DFT results

We ran DFT-PBEsol on CdPt6Li (P4/mmm) and found that its lattice constant a is 3.904 Å and its lattice constant c is 7.813 Å.

When a Se_O center (site 1 of 8) in ordered Mg0.5Zn0.5O (Cm) (1 out of 16) is calculated with DFT-PBE, the lattice constant a is 22.01 Å, the lattice constant b is 3.349 Å, the lattice constant c is 5.787 Å, the mean distance from the doped site to its 4 nearest neighbours is 2.398 Å and the change in volume per atom is 4.924 %.

When hcp Pt (P63/mmc) is calculated with DFT-r2SCAN, the lattice constant a is 2.737 Å and the lattice constant c is 4.766 Å.

We ran DFT (LDA) on an As_Sn center (site 2 of 4) in Sn4Ni4AuAg (Pm) (As doping level: 25%) and found that its lattice constant a is 5.327 Å, its lattice constant b is 4.094 Å, its lattice constant c is 7.163 Å, its mean distance from the doped site to its 6 nearest neighbours is 2.395 Å and its change in volume per atom is -3.198 %.

When a two-dimensional structure of NbScSe6 is calculated with DFT-PBEsol, the lattice constant a is 3.495 Å, the lattice constant b is 5.224 Å, the mean distance to the nearest neighbour is 2.547 Å, the height between the outermost atoms is 6.493 Å and the mean distance from Sc to its 8 nearest neighbours is 2.750 Å.

We ran DFT-PBEsol on a Ga_Au center in Au2Ag (Immm) (Ga doping level: 5.56%) and found that its lattice constant a is 2.828 Å, its lattice constant b is 4.180 Å, its lattice constant c is 8.531 Å, its mean distance from the doped site to its 12 nearest neighbours is 2.858 Å and its change in volume per atom is -0.197 %.

We ran DFT-PBEsol on Ti substituting for Cr (next to 1 C) in Nb2Cr2CN (P4mm) (1 in 8) and found that its lattice constant a is 3.055 Å, its lattice constant c is 7.232 Å, its mean distance from the doped site to its nearest neighbour is 2.113 Å and its change in volume per atom is 1.428 %.

When a Pb_In center in ordered In0.5Ga0.5Te (R-3m) (1 out of 7) is calculated with DFT-PBEsol, the lattice constant a is 4.253 Å, the lattice constant c is 20.64 Å, the mean distance from the doped site to its 6 nearest neighbours is 3.126 Å and the change in volume per atom is 1.181 %.

When a Mg_Sr center in cubic TiSrO3 (1 out of 8) is calculated with DFT-PBEsol, the lattice constant a is 3.882 Å, the mean distance from the doped site to its 12 nearest neighbours is 2.714 Å and the change in volume per atom is -0.833 %.

When Ca substituting for Y in YSc2InN4 (I-4m2) (1 in 4) is calculated with DFT-PBEsol, the lattice constant a is 4.618 Å, the lattice constant c is 9.262 Å, the mean distance from the doped site to its 6 nearest neighbours is 2.370 Å and the change in volume per atom is -0.228 %.

When a Zn_Al center in AlBN2 (R3m) (1 out of 7) is calculated with DFT-r2SCAN, the lattice constant a is 2.844 Å, the lattice constant c is 14.14 Å, the mean distance from the doped site to its 4 nearest neighbours is 1.916 Å and the change in volume per atom is 0.626 %.

When Pb3S2Se (P-3m1) is calculated with DFT-PBEsol, the lattice constant a is 4.215 Å and the lattice constant c is 20.66 Å.

When ordered Zr0.75Ti0.25O2 (I-42m) is calculated with DFT-PBEsol, the lattice constant a is 5.025 Å, the lattice constant c is 10.38 Å, the density is 5.694 g/cm³, the mean distance to the nearest neighbour is 1.980 Å and the mean distance from Zr to its 4 nearest neighbours is 2.097 Å.

We ran DFT-PBEsol on NbW2TaC3 (Cm) and found that its lattice constant a is 5.302 Å, its lattice constant b is 3.062 Å, its lattice constant c is 10.15 Å, its density is 13.87 g/cm³, its mean distance to the nearest neighbour is 2.154 Å and its mean distance from Ta to its 3 nearest neighbours is 2.166 Å.

We ran DFT-PBEsol on Ge substituting for Sb in PdSb2 (Pa-3) (6.25% Ge) and found that its lattice constant a is 6.436 Å, its mean distance from the doped site to its 4 nearest neighbours is 2.623 Å and its change in volume per atom is -1.190 %.

We ran DFT-PBEsol on a Tl_Cd center in CdCu2SiSe4 (I-4) (1 out of 4) and found that its lattice constant a is 5.624 Å, its lattice constant c is 11.36 Å, its mean distance from the doped site to its 4 nearest neighbours is 2.802 Å and its change in volume per atom is 1.620 %.